Computed values

Compound; Space group; Case; Functional; Remark; Average electron effective mass [m_0]
indium orthoniobate (InNbO4); P-4m2; at 6 GPa; r²SCAN; doubtful; 0.73
Hf2Pb3S7; I4/mmm; -; LDA; -; 0.26
monoclinic indium digermanate; -; -2% uniaxial strain along [010]; rev-vdW-DF2; -; 0.24
CdPbCs2Br6; Pmm2; -; r²SCAN+rVV10; doubtful; 0.32
Al5InSb6; P31m; -2.4% biaxial strain in the (10-10) plane; GGA-PBE; -; 0.15
TiNaKO3; C2/c; -1.5% uniaxial strain along [010]; GGA-PBEsol; doubtful; 3.21
lithium tetrathiophosphate (Li3PS4); I-42m; +2% uniaxial strain along [110], other dimensions held; RPBE+D3; doubtful; 1.33
ordered GaTe0.25Se0.75; P3m1; +1.5% uniaxial strain along [1-100]; PBE+D4; doubtful: the gap is so narrow that the bands may be inverted; 0.07
LaLuTa2S8; Cm; on the lattice of LaScTa2S8; r²SCAN+rVV10; -; 0.45
BAlAsSb; R3m; -; GGA-PBE; -; 0.34
SnTiBa2O6; Amm2; +1.6% uniaxial strain along [100]; GLLB-SC; -; 0.41
ordered Si2.5Ge0.5N4; Cc; -; GGA-PBE; -; 0.49
Ga2S2Te; I41md; -; r²SCAN+D3(BJ); -; 0.40
ordered In0.5Ga0.5S; P-6m2; -; optB86b-vdW; -; 0.16
In4ZnMgO8; F-43m; -; GGA-PBE; -; 0.22
SrNa2SiS4; P-421m; -; GGA-PBEsol; -; 0.34